clean (110) facet of W, reaction W-[C4H11Si]* + MoCl5 → W-MoCl4* + [C4H11Si]Cl at a full inhibitor layer of butylsilane (bound by SiH3(nBu) → SiC4H11* + ½ H2; 4.7 per nm²), in-plane cell area 1.48 nm², pressure of the gas 10 Pa by transition-state theory on rev-vdW-DF2//r²SCAN+rVV10 (remark: not checked against measurements; from a constrained structure, not a true saddle; the adsorbed precursor is ionized, so this holds only at about one per cell; the top is only an upper limit; the top may be a constrained point on the way into the layer; with estimated vibrations) => Arrhenius activation energy of the reaction from the adsorbed state at 400 °C 1.12 eV, log10 k_fwd (k_fwd in s⁻¹, adsorbed reactant) at 400 °C 3.4
a-HfO2 with 6.7 F/nm², reaction HfCl4 → HfCl4* (between the inhibitors) at a full inhibitor layer of aniline (bound by aniline → aniline*; 3.3 per nm²), less one molecule per cell,, 1.19 nm² supercell by ωB97M-V//r²SCAN+rVV10 (remark: not checked against measurements; one patch of a glass that a learned potential made; the slab has a lower form) => reaction energy from the separated reactants to the adsorbed products -2.08 eV
clean (111) facet of Cu, reaction Ru(EtCp)2 → C14H17Ru* + H* (by C-H scission; Ru(EtCp)2 = bis(ethylcyclopentadienyl)ruthenium) at a full inhibitor layer of 1-hexene (bound by BuCHCH2 → C6H11* + ½ H2; 2.7 per nm²), less one molecule per cell,, in-plane cell area 1.48 nm², pressure of the gas 10 Pa by transition-state theory on optB88-vdW//r²SCAN+rVV10 (remark: not checked against measurements; an unconfirmed saddle; assumes that the H is carried off; with estimated vibrations) => lg(r_net / s⁻¹) per site, competing pathways excluded, T = 150 °C -1.7, lg(r_net / s⁻¹) per site, competing pathways excluded, T = 250 °C -0.3, lg(r_net / s⁻¹) per site, competing pathways excluded, T = 350 °C -0.3
TiN(111) slab with NH groups filling all the positions that would continue the N sublattice, MoOCl4 adsorbed, 0.93 nm² supercell by transition-state theory on rev-vdW-DF2//r²SCAN+rVV10 (remark: not checked against measurements; crowded by its periodic images; the adsorbed molecule is an ion) => Arrhenius desorption activation energy of the intact molecule at 250 °C 2.23 eV, log10 of the rate coefficient for molecular desorption in s⁻¹ at 150 °C -9.9, log10 of the rate coefficient for molecular desorption in s⁻¹ at 250 °C -4.8, log10 of the rate coefficient for molecular desorption in s⁻¹ at 350 °C -1.4, log10 of the rate coefficient for molecular desorption in s⁻¹ at 450 °C 1.1
amorphous SiO2 with 4.1 OH per 100 Å² of surface, reaction O-H* + CoCp(CO)2 → O-Co(CO)2* + CpH (CoCp(CO)2 = dicarbonyl(cyclopentadienyl)cobalt) at a full inhibitor layer of bis(dimethylamino)dimethylsilane (bound by SiMe2(NMe2)2 + H* → SiC4H12N* + C2H7N; 2.1 per nm²), in-plane cell area 1.45 nm², pressure of the gas 10 Pa by transition-state theory on HSE06-D3(BJ)//r²SCAN+rVV10 (remark: not checked against measurements; one patch of a glass that a learned potential made; the slab has a lower form; with estimated vibrations) => log10 k_fwd (k_fwd in s⁻¹, adsorbed reactant) at 250 °C -10.3
bare Ru(0001), reaction Ru(tmm)(CO)3 → Ru(tmm)(CO)2* + CO* (Ru(tmm)(CO)3 = tricarbonyl(trimethylenemethane)ruthenium) at a full inhibitor layer of p-toluidine (bound by toluidine → C7H8N* + ½ H2; 1.9 per nm²), less one molecule per cell,, 1.57 nm² cell, gas at 10 Pa by transition-state theory on r²SCAN+rVV10 (remark: not checked against measurements; an unconfirmed saddle; with estimated vibrations) => Arrhenius activation energy of the reaction from the adsorbed state at 250 °C 0.63 eV, log10 of the prefactor of the reaction from the adsorbed state in s⁻¹ at 250 °C 13.1, log10 k_fwd (k_fwd in s⁻¹, adsorbed reactant) at 250 °C 7.0, common logarithm of the rate coefficient for the reverse process (per second) at 250 °C 6.7, log10 of the site-normalised forward rate (s⁻¹) at 250 °C, reverse step neglected 4.2